compound & theory & remark & log10 k$_{fwd}$ (s⁻¹) at 200 °C & log10 k$_{fwd}$ (s⁻¹) at 300 °C & log10 k$_{fwd}$ (s⁻¹) at 400 °C & log10 of the site-normalized backward rate constant in s⁻¹ at unit coverages, 300 °C \\
\hline
the reaction CH3CH2CH2CH2* → CH3CH2CH2CH* + H* on Ru(10-15) & harmonic transition-state theory on optB88-vdW//rev-vdW-DF2 & the same calculation in rev-vdW-DF2 missed its lab check on barriers & 8.6 & 9.4 & 9.9 & 7.2 \\
BF$_2$* dissociation to BF* + F* at the (321) surface of molybdenum & harmonic transition-state theory on RPBE//rev-vdW-DF2 & - & 11.0 & 11.3 & 11.5 & 0.2 \\